crystal, system, theory, remark, result
amorphous SiO2 with 4.1×10¹⁴ OH/cm², "reaction O-H* + TaCl5 → O-TaCl4* + HCl at a full inhibitor layer of (dimethylamino)trimethylsilane (bound by SiMe3(NMe2) + H* → SiC3H9* + C2H7N; 2.8 per nm²), 1.45 nm² cell", r2SCAN+rVV10, not checked against measurements; one patch of a glass that a learned potential made; the slab has a lower form, "transition-state energy (relative to the separated reactants) 1.58 eV; activation barrier (from the adsorbed state) 2.11 eV; shift of the transition-state energy by the inhibitor (inhibited less uninhibited surface, each at its best site) 2.00 eV; reaction energy (from the separated reactants to the adsorbed products) 0.36 eV; reaction energy (from the separated reactants to the separated products) 0.58 eV"
Ru(0001) (clean surface), "reaction Ru(tmm)(CO)3 → C7H5O3Ru* + H* (by C-H scission; Ru(tmm)(CO)3 = tricarbonyl(trimethylenemethane)ruthenium) at a full inhibitor layer of ethanol (bound by EtOH → C2H5O* + ½ H2; 5.7 per nm²), less one molecule per cell,, 1.57 nm² cell", optB88-vdW//r2SCAN+rVV10, "not checked against measurements; the inhibitors move aside, over an unknown barrier", "transition-state energy (relative to the separated reactants) 0.40 eV; activation barrier (from the adsorbed state) 0.93 eV; shift of the transition-state energy by the inhibitor (inhibited less uninhibited surface, each at its best site) 3.13 eV"
amorphous Si3N4 with 4.3 NH2 and 4.3 NH per nm², "reaction N-H* + Ru(tmm)(CO)3 → N-Ru(CO)3(tmm·H)* (Ru(tmm)(CO)3 = tricarbonyl(trimethylenemethane)ruthenium) at a full inhibitor layer of trichloro(propyl)silane (bound by Si(nPr)Cl3 + H* → SiC3H7Cl2* + HCl; 2.6 per nm²), 1.16 nm² cell", r2SCAN+rVV10, "not checked against measurements; a higher saddle may lie on the way; from a constrained structure, not a true saddle; its edge-sharing tetrahedra may be unusually reactive; one patch of a glass that a learned potential made; the slab has a lower form", "transition-state energy (relative to the separated reactants) 2.24 eV; activation barrier (from the adsorbed state) 2.86 eV; shift of the transition-state energy by the inhibitor (inhibited less uninhibited surface, each at its best site) 1.86 eV"
amorphous HfO2 with 6.7×10¹⁴ OH/cm², "reaction O-H* + HfCl4 → O-HfCl3* + HCl at a full inhibitor layer of acetic acid (bound by AcOH + OH* → C2H3O2* + H2O; 6.7 per nm²), less one molecule per cell,, 1.19 nm² cell", rev-vdW-DF2//r2SCAN+rVV10, "not checked against measurements; from a constrained structure, not a true saddle; one patch of a glass that a learned potential made", "transition-state energy (relative to the separated reactants) 0.33 eV; activation barrier (from the adsorbed state) 1.72 eV; shift of the transition-state energy by the inhibitor (inhibited less uninhibited surface, each at its best site) 1.65 eV"